Q: What does r²SCAN give for hexagonal Hf6CoSb2 [P-62m]?
A: The ħω_p (intraband, unscreened) is 3.35 eV, the lowest of the three principal unscreened plasma energies is 1.64 eV, the ħω of the lowest plasmon is 18.33 eV, the total solar absorptance of an opaque surface is 46 %, the T_lum (film thickness 10 nm) is 25 % and the hyperbolic bandwidth is 0.00 eV.

Q: What does r²SCAN give for LiY3Tl4 [R-3m]?
A: The ħω_p (intraband, unscreened) is 3.96 eV, the lowest of the three principal unscreened plasma energies is 3.90 eV, the ħω of the lowest plasmon is 11.15 eV, the −ε1/ε2 at 633 nm is 0.28, the total solar absorptance of an opaque surface is 37 % and the T_lum (film thickness 10 nm) is 21 %.

Task: estimate the r²SCAN result for cubic Cr4RuRh [F-43m].
Answer: ħω_p (intraband, unscreened) 4.50 eV, ħω of the lowest plasmon 11.04 eV, total solar absorptance of an opaque surface 32 %, T_lum (film thickness 10 nm) 8 % and mean ε2 over 800–2500 nm (interband only, no Drude term) 65

Task: estimate the r²SCAN result for orthorhombic Mg5Ag6Al [Immm].
Answer: ħω_p (intraband, unscreened) 7.47 eV, lowest of the three principal unscreened plasma energies 7.20 eV, ħω of the lowest plasmon 8.18 eV, −ε1/ε2 at 633 nm 0.24, total solar absorptance of an opaque surface 22 % and T_lum (film thickness 10 nm) 16 %

Task: estimate the r²SCAN result for monoclinic La3Au4Si2 [C2/m].
Answer: ħω_p (intraband, unscreened) 2.86 eV, lowest of the three principal unscreened plasma energies 2.03 eV, ħω of the lowest plasmon 12.58 eV, −ε1/ε2 at 633 nm 0.21, total solar absorptance of an opaque surface 46 % and T_lum (film thickness 10 nm) 34 %

Q: What does r²SCAN give for tetragonal HfZr2Sb2 [P4/mbm]?
A: The ħω_p (intraband, unscreened) is 2.44 eV, the lowest of the three principal unscreened plasma energies is 2.39 eV, the ħω of the lowest plasmon is 17.48 eV, the total solar absorptance of an opaque surface is 46 %, the T_lum (film thickness 10 nm) is 27 % and the hyperbolic bandwidth is 0.00 eV.

Q: What does r²SCAN give for orthorhombic CaIrAl2 [Pnma]?
A: The ħω_p (intraband, unscreened) is 1.70 eV, the lowest of the three principal unscreened plasma energies is 1.29 eV, the ħω of the lowest plasmon is 15.29 eV, the total solar absorptance of an opaque surface is 50 %, the T_lum (film thickness 10 nm) is 29 % and the hyperbolic bandwidth is 0.00 eV.

Q: What does r²SCAN give for tetragonal Zn8Si [I4/mmm]?
A: The ħω_p (intraband, unscreened) is 10.35 eV, the lowest of the three principal unscreened plasma energies is 10.13 eV, the ħω of the lowest plasmon is 13.18 eV, the −ε1/ε2 at 633 nm is 2.6, the total solar absorptance of an opaque surface is 11 % and the T_lum (film thickness 10 nm) is 17 %.

Task: estimate the r²SCAN result for tetragonal MgCoGe [P4/nmm].
Answer: ħω_p (intraband, unscreened) 4.47 eV, lowest of the three principal unscreened plasma energies 4.35 eV, ħω of the lowest plasmon 16.77 eV, −ε1/ε2 at 633 nm 0.16, total solar absorptance of an opaque surface 47 % and T_lum (film thickness 10 nm) 37 %

Task: estimate the r²SCAN result for hexagonal BaRhCu [P-6m2].
Answer: ħω_p (intraband, unscreened) 2.02 eV, lowest of the three principal unscreened plasma energies 1.88 eV, ħω of the lowest plasmon 7.63 eV, total solar absorptance of an opaque surface 51 %, T_lum (film thickness 10 nm) 30 % and hyperbolic bandwidth 0.00 eV

Task: estimate the r2SCAN+rVV10 result for monoclinic Sr3Mg2Bi4 [C2/m].
Answer: ħω_p (intraband, unscreened) 1.62 eV, lowest of the three principal unscreened plasma energies 0.81 eV, ħω of the lowest plasmon 11.24 eV, total solar absorptance of an opaque surface 65 %, T_lum (film thickness 10 nm) 36 % and hyperbolic bandwidth 0.17 eV

Task: estimate the r²SCAN result for tetragonal Sc2MgCu [P4/mmm].
Answer: ħω_p (intraband, unscreened) 3.92 eV, lowest of the three principal unscreened plasma energies 3.86 eV, ħω of the lowest plasmon 12.51 eV, −ε1/ε2 at 633 nm 0.45, total solar absorptance of an opaque surface 40 % and T_lum (film thickness 10 nm) 36 %

Q: What does r²SCAN give for monoclinic Pd4PtBi [C2/m]?
A: The ħω_p (intraband, unscreened) is 3.79 eV, the lowest of the three principal unscreened plasma energies is 3.36 eV, the −ε1/ε2 at 633 nm is 0.41, the total solar absorptance of an opaque surface is 33 %, the T_lum (film thickness 10 nm) is 20 % and the mean ε2 over 800–2500 nm (interband only, no Drude term) is 60.

Task: estimate the r²SCAN result for L21 Co2HfGa.
Answer: ħω_p (intraband, unscreened) 3.89 eV, ħω of the lowest plasmon 16.46 eV, total solar absorptance of an opaque surface 51 %, T_lum (film thickness 10 nm) 25 % and mean ε2 over 800–2500 nm (interband only, no Drude term) 15

Q: What does r²SCAN give for orthorhombic Zr2Rh3Si4 [Cmce]?
A: The ħω_p (intraband, unscreened) is 3.14 eV, the lowest of the three principal unscreened plasma energies is 2.62 eV, the ħω of the lowest plasmon is 19.80 eV, the total solar absorptance of an opaque surface is 47 %, the T_lum (film thickness 10 nm) is 26 % and the hyperbolic bandwidth is 0.00 eV.

Q: What does r²SCAN give for tetragonal Pd12SnSb3 [P4/mmm]?
A: The ħω_p (intraband, unscreened) is 3.88 eV, the lowest of the three principal unscreened plasma energies is 3.48 eV, the ħω of the lowest plasmon is 13.93 eV, the −ε1/ε2 at 633 nm is 0.21, the total solar absorptance of an opaque surface is 38 % and the T_lum (film thickness 10 nm) is 17 %.